At the r²SCAN+rVV10//rev-vdW-DF2 level, the reaction Ru(CH3CH)Cp(CO)2* → RuCp(CO)2* + CH3CH* on Ru(0001) (remark: the same calculation in rev-vdW-DF2 missed its lab check; the barrier may be too low, as DFT didn't follow the whole path) shows an activation barrier relative to the adsorbed reactant of 0.04 eV.
At the optB88-vdW//rev-vdW-DF2 level, the reaction CHC(O)O* → CO2* + CH* on Cu(111) (remark: the same calculation in rev-vdW-DF2 missed its lab check) shows an activation barrier relative to the adsorbed reactant of 0.73 eV.
At the RPBE//rev-vdW-DF2 level, the elementary step CH$_3$N(C)CCHN(CH$_2$)CH$_2$* → CH$_2$N(CH$_2$)CHC* + CH$_3$NC* on Ni-terminated δ-phase Ni$_2$Si(100) (b < a < c setting) shows an activation barrier relative to the adsorbed reactant of 0.90 eV.
According to rev-vdW-DF2, the elementary step CH$_3$CHCH$_2$* + * → CH$_2$CHCH$_2$* + H* on Ni(111) (remark: this method missed its lab check) has an activation barrier relative to the adsorbed reactant of 0.47 eV and a transition-state level on the energy profile, with the gas-phase reactant as zero of -0.64 eV.
At the RPBE//rev-vdW-DF2 level, the reaction MoN(CO)2* → MoN(CO)* + CO* on Mo(110) shows an activation barrier relative to the adsorbed reactant of 0.30 eV.
According to rev-vdW-DF2, the reaction CH2CNC* → CH2C* + CN* on Rh(111) (remark: this method missed its lab check) has an activation barrier relative to the adsorbed reactant of 0.56 eV.
According to RPBE//rev-vdW-DF2, the reaction MoOCl3* → MoCl3* + O* on Si-terminated hexagonal MoSi2(10-11) (remark: the surface itself rearranges) has an activation barrier relative to the adsorbed reactant of 0.76 eV and a transition-state level on the energy profile, with the gas-phase reactant as zero of -0.57 eV.
At the r²SCAN+rVV10//rev-vdW-DF2 level, the reaction Ti(cyclo[CCHCHCHCH])(CH3)2(Cp)* → Ti(CH3)2(Cp)* + cyclo[CCHCHCHCH]* on Si-terminated C54-TiSi2(111) (remark: the same calculation in rev-vdW-DF2 missed its lab check; the path may rise further; only an estimate, as no saddle converged) shows an activation barrier relative to the adsorbed reactant of 0.97 eV.
According to optB88-vdW//rev-vdW-DF2, the reaction AlH2(Cp)* → AlH2* + (Cp)* on Al/Ir-terminated IrAl(110) (remark: the same calculation in rev-vdW-DF2 missed its lab check; a bond is so stretched that an adsorbate may be little more than its pieces; the barrier may be far too high, as the path may not begin at the reactant's lowest pose) has an activation barrier relative to the adsorbed reactant of 1.49 eV.
At the rev-vdW-DF2 level, the splitting of adsorbed CH$_4$ into adsorbed CH$_3$ and one hydrogen adatom on the silicon-terminated (210) face of TiSi (axis lengths b < c < a) (remark: this method missed its lab check) shows an activation barrier relative to the adsorbed reactant of 1.13 eV and a transition-state level on the energy profile, with the gas-phase reactant as zero of 0.88 eV.
At the r²SCAN+rVV10//rev-vdW-DF2 level, splitting of chemisorbed SiHCl$_3$ into adsorbed SiHCl$_2$ and a chlorine adatom on Si-terminated NbSi$_2$(10$\bar{1}$2) (remark: the same calculation in rev-vdW-DF2 missed its lab check; the path may rise further; only an estimate, as no saddle converged) shows an activation barrier relative to the adsorbed reactant of 0.03 eV and a transition-state level on the energy profile, with the gas-phase reactant as zero of -0.37 eV.
At the r²SCAN+rVV10//rev-vdW-DF2 level, C$_2$H$_2$* → CHC* + H* on Al/Ni-terminated NiAl(110) (remark: the same calculation in rev-vdW-DF2 missed its lab check) shows an activation barrier relative to the adsorbed reactant of 1.49 eV and a transition-state level on the energy profile, with the gas-phase reactant as zero of -0.96 eV.
At the optB88-vdW//rev-vdW-DF2 level, the reaction CHOH* → COH* + H* on Al-terminated Al3Ti(110) (remark: the same calculation in rev-vdW-DF2 missed its lab check) shows an activation barrier relative to the adsorbed reactant of 0.55 eV.
According to rev-vdW-DF2, Hf(NH$_2$)Cl$_4$* → Hf(NH)Cl$_4$* + H* on Hf/N-terminated HfN(100) (remark: this method missed its lab check; the program warned about an electronic state) has an activation barrier relative to the adsorbed reactant of 1.35 eV.
According to optB88-vdW//rev-vdW-DF2, the elementary step cyclo[CH$_2$CH$_2$CH$_2$CH$_2$CH$_2$CH]* → cyclo[CH$_2$CH$_2$CH$_2$CH$_2$CHCH]* + H* on the Ir(211) surface (remark: the same calculation in rev-vdW-DF2 missed its lab check) has an activation barrier relative to the adsorbed reactant of 0.37 eV.
According to optB88-vdW//rev-vdW-DF2, the dissociation of adsorbed HI into adsorbed H and I on Si-terminated NiSi$_2$(111) (remark: the same calculation in rev-vdW-DF2 missed its lab check) has an activation barrier relative to the adsorbed reactant of 0.20 eV and a transition-state level on the energy profile, with the gas-phase reactant as zero of -0.12 eV.
At the RPBE//rev-vdW-DF2 level, the surface reaction CH$_2$OH(ads) → HCHO(ads) + H(ads) on the Mo/N-terminated (001) plane of β-Mo$_2$N (remark: the program warned about an electronic state) shows an activation barrier relative to the adsorbed reactant of 0.73 eV.
At the RPBE//rev-vdW-DF2 level, CH$_2$CCHCHCHCHCC* → CH$_2$CCHCH* + CHCHCC* on Si-terminated PtSi(011) (lattice parameters b < a < c) (remark: a much lower path may exist) shows an activation barrier relative to the adsorbed reactant of 2.44 eV.
According to RPBE//rev-vdW-DF2, the reaction cyclo[CH(SiI3)CHCHCHCH]* → cyclo[CH(SiI2)CHCHCHCH]* + I* on Si-terminated TaSi2(10-12) (remark: the reactant is unbound in this method, so this means little) has an activation barrier relative to the adsorbed reactant of 1.28 eV.
According to r²SCAN+rVV10//rev-vdW-DF2, the dissociation of adsorbed MoO into adsorbed Mo and O on Si-terminated Mo$_3$Si(110) (remark: the same calculation in rev-vdW-DF2 missed its lab check; the saddle has no imaginary mode on a rigid slab) has an activation barrier relative to the adsorbed reactant of 0.95 eV.
According to rev-vdW-DF2, the reaction RuH$_2$(PF$_3$)$_3$* → RuH(PF$_3$)$_3$* + H* on Ru/Si-terminated CsCl-type RuSi(110) (remark: this method missed its lab check) has an activation barrier relative to the adsorbed reactant of 0.36 eV.
At the RPBE//rev-vdW-DF2 level, the step Ti(c-CCHCHCHCHCH)(C$_6$H$_6$)(ad) → Ti(C$_6$H$_6$)(ad) + c-CCHCHCHCHCH(ad) at the N/Ti-terminated (100) face of TiN shows an activation barrier relative to the adsorbed reactant of 0.74 eV.
At the rev-vdW-DF2 level, the dissociation of adsorbed Al(C$_2$H$_5$)$_3$ into adsorbed Al(C$_2$H$_5$)$_2$ and C$_2$H$_5$ on Al-terminated θ-CuAl$_2$(001) with 1.1 preadsorbed acetylacetonate ligands per nm² (1.83 nm² cell, acac: acetylacetonate) (remark: this method missed its lab check on clean surfaces' barriers; the surface itself rearranges; it may split as it lands) shows an activation barrier relative to the adsorbed reactant of 0.28 eV.
At the r²SCAN+rVV10//rev-vdW-DF2 level, the reaction IrH(PF3)* → Ir(PF3)* + H* on Si-terminated IrSi(011) (axes b < a < c) (remark: the same calculation in rev-vdW-DF2 missed its lab check) shows an activation barrier relative to the adsorbed reactant of 0.89 eV.